Relaxed structures from a DFT study of one impact of a neutral 25 eV Ne atom on Si(100)-(2×1), with one F on each dimer atom; incident along the normal, on a line that passes 1.31 Å from Si 2.5 Å below the top and 0.63 Å from Si 3.9 Å below the top

They can include metastable forms, forms that only their symmetry keeps from distorting, and reference structures, such as a clean host or a free molecule. Many lattices were held, and may come from another functional. Learned potentials proposed many of the starting structures, and made any amorphous part.

A slab after an impact (16 F, 32 H, 1 Ne and 144 Si atoms), relaxed in r2SCAN with the first 64 atoms held:
193
Lattice="10.8715 10.8715 0 -10.8715 10.8715 0 0 0 27.2" pbc="T T F"
H 0.805 0.805 2.004
H 1.912 1.912 2.004
H -1.914 3.522 2
H 3.523 3.523 2.004
H -0.804 4.632 2
H 4.63 4.63 2.004
H -4.63 6.241 2.004
H 0.804 6.24 2
H 6.241 6.241 2.004
H -3.523 7.348 2.004
H 1.914 7.35 2
H 7.348 7.348 2.004
H -7.35 8.957 2
H -1.912 8.959 2.004
H 3.522 8.957 2
H 8.959 8.959 2.004
H -6.24 10.068 2
H -0.806 10.066 2.004
H 4.632 10.068 2
H 10.066 10.066 2.004
H -4.632 11.675 2
H 0.805 11.677 2.004
H 6.24 11.675 2
H -3.522 12.786 2
H 1.912 12.784 2.004
H 7.35 12.786 2
H -1.914 14.393 2
H 3.523 14.395 2.004
H -0.804 15.503 2
H 4.63 15.502 2.004
H 0.804 17.111 2
H 1.914 18.221 2
Si 0 0 2.927
Si -2.718 2.718 2.927
Si 2.718 2.718 2.927
Si -5.436 5.436 2.927
Si 0 5.436 2.927
Si 5.436 5.436 2.927
Si -8.154 8.154 2.927
Si -2.718 8.154 2.927
Si 2.718 8.154 2.927
Si 8.154 8.154 2.927
Si -5.436 10.872 2.927
Si 0 10.872 2.927
Si 5.436 10.872 2.927
Si -2.718 13.589 2.927
Si 2.718 13.589 2.927
Si 0 16.307 2.927
Si -1.359 1.359 4.286
Si -4.077 4.077 4.286
Si 1.359 4.077 4.286
Si -6.795 6.795 4.286
Si -1.359 6.795 4.286
Si 4.077 6.795 4.286
Si -9.513 9.513 4.286
Si -4.077 9.513 4.286
Si 1.359 9.513 4.286
Si 6.795 9.513 4.286
Si -6.795 12.231 4.286
Si -1.359 12.231 4.286
Si 4.077 12.231 4.286
Si -4.077 14.948 4.286
Si 1.359 14.948 4.286
Si -1.359 17.666 4.286
Si -2.717 5.434 5.632
Si 0.002 8.152 5.634
Si 5.389 8.176 5.618
Si -8.154 10.865 5.626
Si 2.721 10.872 5.639
Si 8.126 10.92 5.615
Si 0.021 13.549 5.626
Si -5.429 13.591 5.628
Si 5.43 13.583 5.641
Si 2.758 16.283 5.626
Si 0.003 2.712 5.654
Si 2.725 5.432 5.657
Si -5.438 8.154 5.654
Si -2.718 10.874 5.656
Si -2.684 16.335 5.673
Si -0.029 18.991 5.671
Si 6.732 6.824 6.945
Si 9.482 9.579 6.937
Si -1.372 4.079 6.997
Si -4.073 6.777 6.998
Si 1.35 6.8 7.001
Si -6.802 9.53 7.006
Si -1.348 9.499 7.002
Si 4.056 9.525 7.014
Si -9.489 12.216 7.005
Si -4.091 12.243 7.01
Si 1.373 12.208 7.012
Si 6.767 12.234 7.016
Si -6.776 14.929 7.011
Si -1.32 14.899 6.968
Si 4.082 14.92 7.016
Si 1.407 17.625 6.964
Si -1.368 17.694 7.729
Si 7.962 8.349 8.251
Si 0.142 16.163 8.331
Si 2.71 19.022 8.349
Si 0.006 21.726 8.348
Si -0.018 5.443 8.353
Si -2.704 8.127 8.351
Si 2.692 8.169 8.37
Si 0.022 10.842 8.372
Si -5.463 10.903 8.384
Si 5.393 10.889 8.394
Si 2.733 13.549 8.39
Si -8.112 13.551 8.382
Si -2.714 13.6 8.363
Si 8.123 13.605 8.356
Si -5.417 16.305 8.365
Si 5.457 16.27 8.361
Si 1.358 4.06 9.647
Si 9.503 12.225 9.637
Si 4.081 17.651 9.646
Si 4.062 6.78 9.663
Si -9.495 9.516 9.748
Si -4.078 9.504 9.651
Si -1.365 12.211 9.666
Si -1.374 6.774 9.761
Si 1.351 9.497 9.802
Si 6.711 9.545 9.778
Si 4.063 12.217 9.807
Si -4.071 14.943 9.769
Si 1.397 14.872 9.777
Si 6.787 14.931 9.793
Si -6.782 12.234 9.85
Ne -1.902 17.765 10.72
Si -0.012 2.705 10.968
Si 2.708 5.414 10.986
Si -5.437 8.139 10.972
Si -2.718 10.849 10.995
Si 8.173 10.878 11.004
Si 2.746 16.309 11.012
Si 5.4 8.086 11.063
Si -0.047 13.55 11.054
Si -2.723 5.425 11.163
Si -0.029 8.119 11.152
Si -8.164 10.851 11.196
Si 2.714 10.851 11.197
Si 5.431 13.57 11.188
Si -5.395 13.618 11.257
Si 0.275 19.266 11.444
Si -3.264 15.736 11.797
Si 1.262 1.386 12.447
Si -1.325 4.009 12.43
Si 1.366 6.712 12.418
Si -4.133 6.826 12.432
Si -1.413 9.519 12.44
Si 4.003 4.151 12.5
Si -6.756 9.411 12.452
Si 4.093 9.429 12.496
Si 9.458 9.591 12.499
Si -3.984 12.152 12.499
Si 1.299 12.245 12.478
Si 6.84 12.159 12.462
Si 4.033 14.984 12.468
Si 1.458 17.587 12.511
Si 6.602 6.793 12.648
Si -1.323 14.769 12.635
Si 2.183 3.193 13.629
Si 0.477 4.905 13.63
Si -3.23 8.627 13.633
Si -4.944 10.331 13.631
Si -5.887 5.886 13.677
Si 3.049 7.695 13.706
Si 7.657 8.632 13.671
Si 5.937 10.339 13.654
Si -0.418 11.221 13.709
Si 10.319 11.415 13.698
Si 8.607 13.124 13.671
Si 2.216 14.069 13.656
Si 0.511 15.792 13.701
Si 3.274 18.465 13.702
Si 4.74 5.979 13.818
Si -2.149 12.898 13.804
F -2.713 2.711 15.146
F 2.543 2.801 15.149
F 2.478 8.156 15.138
F 0.097 10.72 15.148
F -0.12 0.133 15.188
F 0.107 5.267 15.153
F -8.013 8.017 15.194
F -2.864 8.248 15.153
F 8.081 8.311 15.188
F -5.33 10.683 15.153
F 5.595 10.721 15.177
F 2.608 13.69 15.169
F 0.197 16.197 15.224
F 5.421 16.316 15.16
F 5.065 5.551 15.334
F -2.577 13.198 15.326
